Calculated properties

| formula | space group | system | theory | remark | result |
|---|---|---|---|---|---|
| okayamalite (Ca2B2SiO7) | - | (100)-oriented surface, 10.6 Å thick | DFT-PBEsol | - | valence band maximum below the vacuum level 6.08 eV |
| Mn3Si | Pmmn | (100) surface, 4.1 Å film | DFT-HSE06 | - | net spin moment 2.79 Bohr magnetons per atom |
| tetragonal Pt2PdCu3 | No. 123 | - | EAM (force field) | - | volume 13.0 Å³ per atom |
| orthorhombic Co2Te2ClBr | No. 25 | 2D sheet, 1L | DFT-r2SCAN | - | electronic DOS in a window of about ±0.2 eV centered on the Fermi energy 0.320 states/eV per atom; spin polarisation in the vicinity of the Fermi level 4.21 %; largest on-site spin moment 0.347 μB |
| orthorhombic LaI3 | No. 63 | 2D sheet, thickness of 3 layers | rVV10 | - | CBM depth below vacuum 4.18 eV |
| tetragonal BaNi2Sn2O7 | No. 139 | N_{O} (6-fold site), 1 in every 14 substituted | PBE0 | not the ground state | calculated gap between the highest occupied and lowest unoccupied levels 0.000 eV; total magnetic moment per cell 7 μB; largest on-site spin moment 1.696 μB |
| Ru3Ir2NiAl2 | P4/mmm | (110) surface, 3.9 Å film | DFT-PBEsol | - | calculated band gap 0.00 eV |
| L12 Ni3Ge | Pm-3m | (311) surface, 5.3 Å film | DFT-PBEsol | - | vacuum work function 4.67 eV |
| Hf5Ga2Sb | Fmmm | neutral Hf interstitial, 32-atom cell | DFT-r2SCAN | - | electronic DOS in a window of about ±0.4 eV centered on the Fermi energy 0.778 states/eV per atom |
| cubic Ca2HgSn | No. 225 | (110)-oriented surface, 13.3 Å thick | DFT-HSE06 | - | calculated band gap 0.00 eV |
| monoclinic AuBiO2 | No. 11 | - | HISS | - | calculated smallest valence-to-conduction band gap at the same k-point 2.808 eV |
| hexagonal HfNb2N3 | No. 187 | H_{N} (site 1 of 3), 1 in every 24 substituted | DFT-r2SCAN | - | energy of substitution 3.22 eV |
| trigonal Sn5S6Se4 | No. 164 | neutral S_{i}, 45-atom supercell, referenced to the pure elements | r2SCAN+D3(BJ) | - | ΔEf 1.07 eV |
| hexagonal BaGaBO3F2 | No. 176 | Cd_{Ga}, 1 in every 6 substituted | DFT-PBEsol | - | calculated max. energy gap near EF 4.567 eV; calculated gap between the highest occupied and lowest unoccupied levels 0.000 eV |
| tetragonal HfIn2 | No. 123 | neutral V_{Hf}, 24-atom cell, Hf-rich growth conditions | DFT-r2SCAN | - | ΔEf 1.46 eV |
| Hf6ZrNbN8 | P3m1 | C substituting for N (site 7 of 8), 4.17% C | OFR2 | - | electronic DOS in a window of about ±0.4 eV centered on the Fermi energy 0.263 states/eV per atom |
| orthorhombic LaFeSi2 | No. 63 | (100)-oriented surface, 6.2 Å thick | DFT-HSE06 | - | net spin moment 0.70 Bohr magnetons per atom |
| rhombohedral CoCu5Al | No. 160 | (11-20)-oriented surface, 3.8 Å thick | r2SCAN+rVV10 | doubtful | electronic DOS in a window of about ±0.2 eV centered on the Fermi energy 0.526 states/eV per atom |
| Fe5Pt4Ni | Pmmm | (110) surface, 6.5 Å film | DFT-HSE06 | - | net spin moment 1.91 Bohr magnetons per atom |
| cubic Nb11W5 | No. 221 | neutral V_{W} (site 2 of 3), 32-atom cell, W-rich growth conditions | DFT-r2SCAN | - | ΔEf 3.44 eV |
| Co2Cu2Al | I4/mmm | (001) surface, 14.2 Å film | HISS | - | calculated band gap 0.00 eV |
| orthorhombic KAuSe | No. 63 | (010)-oriented surface, 12.2 Å thick | optPBE-vdW | - | calculated band gap 1.76 eV |
| Sc3Ga2N5 | - | (001)-cut slab, slab thickness ca. 8 Å, Miller indices {110} in the underlying cubic lattice, As substitution at the outermost N positions | HISS+SOC | - | calculated band gap 0.00 eV |
| tetragonal LaTiAlGe2 | No. 119 | (100)-oriented surface, 10.2 Å thick | mBEEF | doubtful: it includes the strain energy of another functional's geometry | surface energy per unit area 1.37 J m⁻² |
| trigonal YPd2ZnGa2 | No. 164 | - | r2SCAN+SOC | doubtful: it includes the strain energy of another functional's geometry | E_form -0.72 eV/atom |
| SrCa2In4O9 | R32 | - | DFT-HSE06 | - | volume 14.1 Å³ per atom |
| C15 PuPt2 | - | W_{Pu}, 1 in every 8 substituted | DFT-PBEsol | - | cell parameter a 7.574 angstrom; avg. dopant–NN distance (16 neighbors) 3.198 angstrom; relative change in mean atomic volume -1.064 % |
| LaPdAgSn2 | P4/nmm | (100) surface, 4.6 Å film | DFT-PBEsol | - | calculated band gap 0.00 eV |
| PdNiCu2 | R-3m | (10-10) surface, 6.0 Å film | HISS | doubtful: it includes the strain energy of another functional's geometry | surface energy per unit area 1.33 J m⁻² |
| tetragonal Hf4FeGa | No. 124 | Pb_{Ga}, 1 in every 4 substituted | DFT (LDA) | - | electronic DOS in a window of about ±0.4 eV centered on the Fermi energy 1.081 states/eV per atom |
| orthorhombic Ba3Cu2O5 | No. 71 | (010)-oriented surface, 4.0 Å thick | HSE12s+SOC | doubtful: this k-mesh is coarse for a metal | valence band maximum below the vacuum level 3.37 eV |
| orthorhombic Cu4Al7NiO16 | No. 20 | pair in the middle configuration | DFT-r2SCAN | doubtful | electronic DOS in a window of about ±0.4 eV centered on the Fermi energy 0.211 states/eV per atom; spin polarisation in the vicinity of the Fermi level -95.99 %; total magnetic moment per cell 6 μB; largest on-site spin moment 0.792 μB |